Computed values

compound	symmetry	case	functional	average volume per atom [A^3/atom]
Ag2TlInI4	P2/m	-	MACE-MPA-0 (machine-learned potential)	36
ε-Ni3N	-	(10-10) biaxial strain, ε = +1.2%	r²SCAN+rVV10	10
SiGe3O8	C2	-	r2SCAN	15
Ta2WTi	F-43m	-	TM	17